Computed values

monoclinic potassium trivanadate (KV3O8) (P2_1/m, No. 11)
functional: r2SCAN+rVV10
rigidity modulus: 22 GPa
Young's modulus: 55 GPa